rSCAN run on InGa (R-3m) (remark: doubtful) finished: DOS near EF (about ±0.2 eV) = 0.340 states/eV per atom